First-principles data

Task: estimate the r²SCAN result for barium on the cesium site in CsTaTe3 (space group #194) (1 in 6) (remark: doubtful: the cells may differ in a second way, such as a distortion that only some of them made, so their differences needn't come from the stated change).
Answer: N(E) within ~0.4 eV of EF 0.299 states/eV per atom

Q: What does rVV10 give for cadmium(II) chloride (space group #166)?
A: The heat of formation is -1.28 eV/atom.
In experiments on it, the formation enthalpy is -391.5 kJ/mol (C19, 298.15 K).